formula & space group & functional & result & experiment \\
\hline
Ba$_{5}$Nb$_{2}$O$_{10}$ & No. 36 & DFT (r2SCAN) & calculated E$_{g}$ (direct) 3.24 eV & - \\
ZrGeTe & P4/nmm & DFT (r2SCAN) & ρ$_{calc}$ 6.76 g/cm3; energy of cohesion 4.84 eV atom⁻¹; DOS at E$_{F}$ 0.216 per eV per atom & density = 7.51 g/cm³ (tetragonal, directly measured, not X-ray) \\